- amorphous 2:1:1 indium-gallium-zinc oxide, O atom (bonded to 2 In and 2 Zn; 2.61 Å from the defect) at an O vacancy with one H 2.1 Å away (charge -1; as H on metal; the missing O was bonded to 2 Ga and 1 Zn; the metals nearest to the vacant site are Ga at 1.6 Å, Zn at 1.9 Å, Ga at 1.9 Å, Ga at 2.7 Å and Zn at 3.4 Å): r2SCAN meta-GGA (remark: such values missed their lab check; a learned potential made the glass; it may ionize in a larger cell; metals trap two of the electrons, and in HSE06 such forms are almost never as stable as charge +1) electric quadrupole coupling constant C_Q of the O-17 nucleus 1.82 MHz, asymmetry parameter η of the electric field gradient tensor 0.32
- amorphous In2O3, O atom (bonded to 3 In; 2.87 Å from the defect) at two interstitial H from a split H2 (charge 0; as one H on metal and a hydroxyl; the metals nearest to either H are In at 1.9 Å, In at 2.1 Å, In at 2.6 Å, In at 2.6 Å and In at 3.1 Å): r2SCAN meta-GGA (remark: such values missed their lab check; a learned potential made the glass; includes a lasting rearrangement of the glass) electric quadrupole coupling constant C_Q of the O-17 nucleus 5.32 MHz, asymmetry parameter η of the electric field gradient tensor 0.45
- amorphous Ga-Zn oxide (Ga:Zn = 1:2), O atom (bonded to 1 Ga and 2 Zn; 3.41 Å from the defect) at interstitial H (charge -1; as a hydroxyl; nearest metals Ga at 2.5 Å, Zn at 2.6 Å, Ga at 2.7 Å, Zn at 2.7 Å and Zn at 2.7 Å): r2SCAN meta-GGA (remark: such values missed their lab check; a learned potential made the glass; metals trap two of the electrons, and in HSE06 such forms are almost never as stable as charge +1) electric quadrupole coupling constant C_Q of the O-17 nucleus 4.06 MHz, asymmetry parameter η of the electric field gradient tensor 0.85
- amorphous 3:1:2 indium-gallium-zinc oxide, O atom (bonded to 1 In, 1 Ga and 1 Zn; 3.14 Å from the defect) at an O vacancy holding one H (charge -1; as H on metal; the missing O was bonded to 1 In and 2 Zn; nearest metals Zn at 1.8 Å, In at 1.9 Å, Zn at 1.9 Å, In at 3.1 Å and Ga at 3.5 Å): r2SCAN meta-GGA (remark: such values missed their lab check; a learned potential made the glass; it may ionize in a larger cell; metals trap two of the electrons, and in HSE06 such forms are almost never as stable as charge +1) electric quadrupole coupling constant C_Q of the O-17 nucleus 5.20 MHz, asymmetry parameter η of the electric field gradient tensor 0.89
- amorphous 5:1:6 indium-gallium-zinc oxide, O atom (bonded to 2 In and 2 Zn; 3.08 Å from the defect) at two interstitial H from a split H2 (charge 0; as one H on metal and a hydroxyl; the metals nearest to either H are Zn at 1.7 Å, Zn at 1.8 Å, In at 2.7 Å, Zn at 2.7 Å and Zn at 2.7 Å): LAK on r²SCAN geometries (remark: such values missed their lab check; a learned potential made the glass) electric quadrupole coupling constant C_Q of the O-17 nucleus 3.75 MHz
- amorphous indium-gallium oxide (1:5 In:Ga), O atom (bonded to 3 Ga; 2.34 Å from the defect) at interstitial H (charge -1; as a hydroxyl; nearest metals Ga at 2.3 Å, Ga at 2.7 Å, Ga at 2.7 Å, Ga at 2.7 Å and In at 2.8 Å): LAK on r²SCAN geometries (remark: such values missed their lab check; a learned potential made the glass; metals trap two of the electrons, and in HSE06 such forms are almost never as stable as charge +1; includes a lasting rearrangement of the glass) electric quadrupole coupling constant C_Q of the O-17 nucleus 5.36 MHz
- amorphous gallium-zinc oxide (5:1 Ga:Zn), O atom (bonded to 3 Ga; 3.75 Å from the defect) at interstitial H (charge -1; as H on metal; nearest metals Zn at 1.7 Å, Ga at 1.7 Å, Zn at 2.8 Å, Ga at 3.1 Å and Ga at 3.1 Å): HSE06 on r²SCAN geometries (remark: such values missed their lab check; a learned potential made the glass; usually not the lowest form at this charge; the sign means little, as η is near 1) electric quadrupole coupling constant C_Q of the O-17 nucleus 5.57 MHz
- amorphous In-Ga oxide (In:Ga = 3:1), O atom (bonded to 1 In and 3 Ga; 3.23 Å from the defect) at interstitial H (charge +1; as a hydroxyl; nearest metals In at 2.6 Å, Ga at 2.6 Å, Ga at 2.7 Å, In at 2.9 Å and In at 2.9 Å): r2SCAN meta-GGA (remark: such values missed their lab check; a learned potential made the glass; the sign means little, as η is near 1) electric quadrupole coupling constant C_Q of the O-17 nucleus -2.14 MHz, asymmetry parameter η of the electric field gradient tensor 1